Calculated properties

When In2S3 in C2/c is calculated with hybrid DFT (HSE06) (remark: doubtful: it includes the strain energy of another functional's geometry), the relative total energy (C2/m phase taken as zero) is 58.46 meV per atom.

When monoclinic molybdenum diarsenide in C2/m, No. 12 (starting from the C2 structure) is calculated with LAK (remark: doubtful: it includes the strain energy of another functional's geometry), the relative total energy (C2/m phase taken as zero) is -0.01 meV per atom.

When CsBeAs in P-6m2 is calculated with hybrid DFT (HSE06) (remark: doubtful: it includes the strain energy of another functional's geometry), the relative total energy (C2/m phase taken as zero) is 110.5 meV per atom.

When AlNbO4 in F-43m is calculated with hybrid DFT (HSE06) (remark: doubtful: it includes the strain energy of another functional's geometry), the relative total energy (C2/m phase taken as zero) is 44.19 meV per atom.

When orthorhombic SiSSe in Cmmm, No. 65 is calculated with DFT-LDA (remark: doubtful: it includes the strain energy of another functional's geometry), the relative total energy (C2/m phase taken as zero) is -3.42 meV per atom.

We ran optPBE-vdW on GaNbO4 in I-4 and found that its relative total energy (C2/m phase taken as zero) is 121.6 meV per atom.

When α-Ga2O3 in R-3c is calculated with hybrid DFT (HSE06) (remark: doubtful: it includes the strain energy of another functional's geometry), the relative total energy (C2/m phase taken as zero) is 28.32 meV per atom.